Calculations on an O atom (bonded to 3 Ga at 1.81 to 2.11 Å) in amorphous In-Ga-Zn oxide (In:Ga:Zn = 2:3:1) (defect-free, quenched sample 7) with HSE06 on r2SCAN geometries (remark: such values missed their lab check; a learned potential made the glass) yield a quadrupole coupling C_Q of ¹⁷O of 5.58 MHz.

Calculations on an O atom (neighbours Ga at 1.88 Å (which has 5 O), In at 2.01 Å (4 O), In at 2.09 Å (6 O)) in amorphous oxide of In and Ga in the atomic ratio 1:5 (quenched, defect-free, sample ID 7) with HSE06 ΔSCF on r2SCAN geometries (remark: not checked against measurements; a learned potential made the glass) yield a core-level O 1s binding-energy shift (relative to its element's mean in the defect-free film) of 0.02 eV.

Calculations on a Ga atom (bonded to 4 O at 1.80 to 1.89 Å) in amorphous InGaZnO4 quenched at 3 K/ps (quenched, defect-free, sample ID 6) with r2SCAN (remark: such values missed their lab check; a learned potential made the glass) yield a quadrupole coupling C_Q of ⁷¹Ga of 21.6 MHz and a field-gradient asymmetry η of 0.53.

Calculations on the band of the wag of SiH2 bonded to Ge and Si (mixed with the twist of SiH2 bonded to Ge and Si; rock of SiH3 bonded to Si; one mode per cell) at the reacting site after the step Si2H6(g) → Si2H5* + H* (at neighbouring atoms of two dimers in one row (bare Ge and bare Ge)) on clean Ge(001)-(2×1) surface (A_cell = 2.6 nm²) with r2SCAN+rVV10 (remark: the product may have lower forms) yield a harmonic wavenumber of 667 cm-1 and a harmonic wavenumber with D in place of H of 512 cm-1.

Calculations on the reaction Ir(hfac)(CO)2* → Ir(CF3C(O)CC(CF3)O)(CO)2* + H* on Ir(100) (hfac: hexafluoroacetylacetonate) with RPBE//rev-vdW-DF2 (remark: this method puts whole depositions too far uphill) yield a reaction energy (each species adsorbed separately) of -0.29 eV.

Calculations on Na at an interstitial site next to a substitutional Mg impurity at the Si site (Na_i–Mg_Si) in low quartz (SiO2) (charge 0, spin 1/2, about C1 symmetry, nucleus: Si with 4 O at 1.60 to 1.64 Å, 1.64 Å from the atom with the most spin) with DD-PBE0 on HSE06 geometries (remark: the isotropic part lacks core polarization) yield an isotropic ²⁹Si hyperfine coupling a of 22.7 MHz and an axial ²⁹Si hyperfine coupling b (A∥ = a + 2b) of -1.47 MHz.

With PBEsol on HSE06 geometries, we obtain for a substitutional Ge impurity at the Zr site next to a substitutional Ge impurity at the Zr site (Ge_Zr–Ge_Zr) in monoclinic ZrO2 (space group P2_1/c, No. 14) (charge +1, spin 1/2, about Ci symmetry, nucleus: Zr with 7 O at 2.05 to 2.30 Å, 4.52 Å from the atom with the most spin, mean of 2 alike) (remark: the isotropic part is numerically unsure by about 3 MHz; the isotropic part lacks core polarization) an isotropic ⁹¹Zr hyperfine coupling a of -0.89 MHz.

With r2SCAN+rVV10, we obtain for the removal of one surface atom as Rh(g) on initially clean Rh(100) after adsorption of 13.9 F atoms per nm² (A = 1.15 nm² per surface cell) (remark: not checked against measurements; an upper bound) a removal energy (at the easiest site found, with any ligands taken from the surface) of 6.31 eV.

Calculations on perovskite BaZrO3 with 1 Ga and 1 Nb both substituting for Zr per 8 formula units (most stable ordering found, relaxed to zero stress, space group C2/m, pc axes ordered a ≤ b ≤ c, single domain at 0 K, clamped lattice) with r2SCAN+rVV10 with PBEsol's Born charges and ε∞ (remark: not checked against measurements; its symmetry isn't settled) yield a permittivity between fields of ±1 MV/cm (along c) of 78.2, a polarization induced by 1 MV/cm (along c) of 6.84 μC/cm² and an energy density stored at 1 MV/cm (along c) of 2.25 J/cm³.

Calculations on a N adatom on Zr(0001) with transition-state theory on RPBE with PBEsol's prefactor (remark: the same calculation in r2SCAN+rVV10 missed its lab check on barriers; the adatom is metastable, as it's lower once it enters or rearranges the surface; the program warned about an electronic state; the slab's magnetism may be an artefact) yield a rate per path of hopping in the easiest direction (25 °C) of 0.0024 s⁻¹, a rate per path of hopping in the easiest direction (100 °C) of 3.5 s⁻¹, a rate per path of hopping in the easiest direction (250 °C) of 14000 s⁻¹ and a rate per path of hopping in the easiest direction (400 °C) of 1.5e+06 s⁻¹.

Calculations on gaseous GaMe(SH) (name: methyl(sulfanyl)gallium) with G0W0@ωB97X-D3(BJ)//ωB97X-D3(BJ) (remark: not checked against measurements) yield a binding energy of occupied level 7 (counted from the highest, with levels of like energy grouped) of 14.2 eV, a binding energy of occupied level 8 (counted from the highest, with levels of like energy grouped) of 14.4 eV, a binding energy of occupied level 9 (counted from the highest, with levels of like energy grouped) of 14.6 eV, a binding energy of occupied level 10 (counted from the highest, with levels of like energy grouped) of 22.1 eV, a binding energy of occupied level 11 (counted from the highest, with levels of like energy grouped) of 22.2 eV and a binding energy of occupied level 12 (counted from the highest, with levels of like energy grouped) of 26.2 eV.

With HSE06 ΔSCF on r2SCAN geometries, we obtain for a Ga atom (neighbours O at 1.84, 1.88 and 1.98 Å; H at 1.61 and 1.78 Å; nearest metal Ga at 3.06 Å; 1.58 Å from the defect) at an O vacancy holding two H (charge 0; as two H on metals; the missing O was bonded to 3 Ga; nearest metals Ga at 1.6 Å, Ga at 2.0 Å, Ga at 2.1 Å, Ga at 3.0 Å and Ga at 3.6 Å) in amorphous Ga2O3 (a-Ga2O3) (remark: not checked against measurements; a learned potential made the glass) a core-level Ga 2p binding-energy shift (relative to its element's mean in the defect-free film) of -0.11 eV.

With PBEsol, we obtain for interstitial In in zinc-blende GaP (space group F-43m) (in the lowest form on its migration path) (remark: a rival form or path lies close; not checked against measurements) a relaxation volume (charge +1, Fermi level at the valence band top) of 30.3 Å³ and a relaxation volume (charge +1, Fermi level at the conduction band bottom) of 27.0 Å³.

Calculations on antipolar orthorhombic (Pbca) HfO2 with N on 1.56% of the anion sites and H on 1.56% of the anion sites (no external stress, supercell composition Hf32O62NH) with r2SCAN+rVV10 yield a mean Bader charge of Hf of 2.72 e, a mean Bader charge of O of -1.37 e, a mean Bader charge of N of -1.75 e and a mean Bader charge of H of -0.65 e.

With HSE06 + one-dimensional multiphonon theory, we obtain for Hg on In's site in bixbyite In2O3 (space group Ia-3) (on the In site with 6 O neighbours at a mean 2.19 Å, net spin 0 μB at charge +1 and 1 μB at charge 0) (remark: other routes probably dominate; depends on where the coupling is taken; such values missed their lab check badly, and real capture can be far faster) a direct multiphonon capture cross-section at 300 K (electron capture at charge +1) of 1.6e-21 cm², a direct multiphonon capture cross-section at 150 K (electron capture at charge +1) of 1.6e-21 cm², a direct multiphonon capture cross-section at 450 K (electron capture at charge +1) of 1.8e-21 cm², a direct multiphonon capture coefficient at 300 K (electron capture at charge +1) of 3.9e-14 cm³/s and an activation energy of the capture cross-section near 300 K (electron capture at charge +1) of 0.01 eV.

Calculations on the etch step (*Si)CH3 + H(g) → *Si• + CH4(g) (H• breaking the last C-Si back bond, from the C side; once the site has reacted with 2 H2) on 4H-SiC(000-1) with a monolayer of H (one on each outermost C atom) (0.98 nm² slab model) with RPBE//r2SCAN+rVV10 (remark: r2SCAN+rVV10 missed its lab check on barriers; a lower path may exist; on the hexagonally stacked one of this polytype's two terraces; semilocal DFT tends to lower or remove radicals' barriers) yield an activation barrier (from the adsorbed state) of 0.16 eV, a transition-state energy (relative to the separated reactants) of 0.22 eV and an overall barrier (largest rise from any state to a later one, desorption included) of 0.22 eV.